Simulation summary

Crystal	System	Functional	Remark	Transition level above valence band of 4H-SiC (0/-2) [eV]
Si vacancy near the SiO2/4H-SiC(1-100) interface	depth 1.1 Å on the 4H-SiC side of interface 2, 3C+1O coordination	TASK	one site in one model; the defect moves or rebonds away from this site; includes a wider rearrangement of the stack; its rebonding leaves an atom further out short of a bond; a broken-symmetry spin state; the same calculation in HSE06 missed its lab check	1.52